{"compound": "monoclinic Sc-Ru-Cu compound Sc8RuCu2", "space_group": "C2/m, #12", "method": "r2SCAN+SOC", "enthalpy of formation [eV per atom]": -0.3}
{"compound": "monoclinic Al-Cu compound Al2Cu", "space_group": "P21/m, #11", "system": "(010) slab, 8.4 Å thick film", "method": "PBEsol", "specific surface energy [J/m2]": 1.2}
{"compound": "rhombohedral magnesium indium aluminum oxide (Mg3InAlO6)", "space_group": "R3m, #160", "system": "neutral Va(Mg) center (site 3 of 3), 33-atom supercell", "method": "rev-vdW-DF2+SOC", "M_tot per cell [μB]": 1.996, "highest spin magnetic moment among all atomic sites [μB]": 0.385, "largest single-atom μ_orb (magnitude) [μB]": 0.004}
{"compound": "cubic magnesium hafnium nitride (MgHf3N4)", "space_group": "Pm-3m, #221", "system": "neutral Va(Mg) center, 32-atom supercell", "method": "OFR2", "remark": "doubtful", "mean density of states in a window of roughly ±0.4 eV centred on E_F [states/eV per atom]": 0.125}
{"compound": "monoclinic WSi2O6", "space_group": "C2/c, #15", "system": "Fe(W) center, on 1 of 4 sublattice sites", "method": "B1WC", "remark": "doubtful: a hybrid seldom loses a moment, so this one has probably kept a false state from its start", "calculated largest gap near E_F [eV]": 0.806, "calculated energy separation between the highest filled and lowest empty states [eV]": 0.806, "M_tot per cell [μB]": 0.001, "highest spin magnetic moment among all atomic sites [μB]": 0.045}
{"compound": "monoclinic Ge11C", "space_group": "C2, #5", "system": "(100) slab, 12.2 Å thick film", "method": "LDA", "work function [eV]": 4.6}
{"compound": "orthorhombic scandium rhodium arsenide (ScRhAs)", "space_group": "Pnma, #62", "system": "(001) slab, 15.0 Å thick film", "method": "vdW-DF-C09", "mean density of states in a window of roughly ±0.2 eV centred on E_F [states/eV per atom]": 0.773}
{"compound": "orthorhombic CuSbTe", "space_group": "Pnma, #62", "system": "(110) slab, 8.2 Å thick film", "method": "HSE06", "remark": "doubtful: it includes the strain energy of another functional's geometry", "specific surface energy [J/m2]": 0.4}
{"compound": "monoclinic Hf8C2N3", "space_group": "C2/m, #12", "system": "neutral Va(Hf) center (next to 2 C and 2 N), 26-atom supercell", "method": "PBEsol", "mean density of states in a window of roughly ±0.4 eV centred on E_F [states/eV per atom]": 0.481}
{"compound": "monoclinic In3Al2P4Sb", "space_group": "Cm, #8", "method": "optB86b-vdW", "calculated largest gap near E_F [eV]": 0.344, "calculated energy separation between the highest filled and lowest empty states [eV]": 0.344}
{"compound": "orthorhombic InGa4As4Sb", "space_group": "Imm2, #44", "system": "Te(Sb) center, on 1 of 5 sublattice sites", "method": "PET-OMat-S (machine-learned potential)", "energy of substitution [eV]": -0.3}
{"compound": "cubic Co-Ni-Mn compound CoNi3Mn4", "space_group": "Im-3m, #229", "method": "LDA", "mean density of states in a window of roughly ±0.4 eV centred on E_F [states/eV per atom]": 0.913, "spin polarisation of the electronic states near the Fermi level [%]": 0.80, "highest spin magnetic moment among all atomic sites [μB]": 3.254}
{"compound": "tetragonal calcium magnesium palladium arsenide (Ca2MgPd3As4)", "space_group": "P-4m2, #115", "system": "Au(Pd) center (4-fold site), on 1 of 12 sublattice sites", "method": "TM", "mean density of states in a window of roughly ±0.4 eV centred on E_F [states/eV per atom]": 0.357}
{"compound": "hexagonal Zr-Mn-Ga-Sn compound ZrMn6GaSn5", "space_group": "P-6m2, #187", "system": "neutral Va(Sn) center (site 1 of 4), 39-atom supercell", "method": "PBEsol+DMFT", "largest long-lived d-shell local moment in the paramagnetic state [μB]": 3.340, "largest instantaneous d-shell magnetic moment [μB]": 3.535}
{"compound": "tetragonal barium magnesium oxide (BaMgO2)", "space_group": "P4/nmm, #129", "method": "rigid-ion Morse (force field)", "remark": "without LO-TO splitting", "maximum zone-center phonon frequency (no LO-TO splitting) [cm^-1]": 614}
{"compound": "hexagonal Sr-Mg-Zn compound Sr2Mg6Zn3", "space_group": "P-62m, #189", "system": "(10-10) slab, 14.7 Å thick film", "method": "r2SCAN", "specific surface energy [J/m2]": 0.7}